Simulation summary

We ran DFT (r2SCAN) on the (100) surface of CdSnSb2 (space group I-42d) and found that its surface energy is 0.48 J/m².